DFT results

We ran PBEsol on a neutral vacancy on the copper sublattice in delta-TiCu (32 atoms per supercell) and found that its electronic DOS in a window of about ±0.4 eV centered on the Fermi energy is 1.185 states/eV per atom. We ran PBEsol on gold incorporated on the palladium sublattice (next to 3 Ca and 6 Pb) in CaPdPb in P-62m, hexagonal (11.1% Au substitution) and found that its electronic DOS in a window of about ±0.4 eV centered on the Fermi energy is 0.474 states/eV per atom. We ran PBE on VCr₃Te₆ in R-3, rhombohedral and found that its electronic DOS in a window of about ±0.4 eV centered on the Fermi energy is 0.400 states/eV per atom, its spin polarisation in the vicinity of the Fermi level is 58.10 % and its largest atomic spin magnetic moment is 3.091 μ_B. We ran LDA on a neutral vacancy on the molybdenum sublattice (site 2 of 2) in MoSiC₂ in P3m1, trigonal (32 atoms per supercell) and found that its electronic DOS in a window of about ±0.4 eV centered on the Fermi energy is 0.429 states/eV per atom. When Ga3AsSb2 in P3m1 is calculated with optB88-vdW (remark: doubtful), the electronic DOS in a window of about ±0.4 eV centered on the Fermi energy is 0.055 states/eV per atom. When pyrite-type nickel diarsenide in Pa-3, cubic is calculated with PBE, the electronic DOS in a window of about ±0.4 eV centered on the Fermi energy is 0.319 states/eV per atom. When nitrogen incorporated on the carbon sublattice (site 5 of 6) in TaSiC₂ in P3m1, trigonal (1 out of 18) is calculated with PBEsol, the electronic DOS in a window of about ±0.4 eV centered on the Fermi energy is 0.328 states/eV per atom. When lead incorporated on the platinum sublattice (next to 6 Cu and 6 Pt) in Pt₅Cu₃Al₂ in C2/m, monoclinic (1 out of 15) is calculated with r2SCAN, the electronic DOS in a window of about ±0.4 eV centered on the Fermi energy is 0.453 states/eV per atom.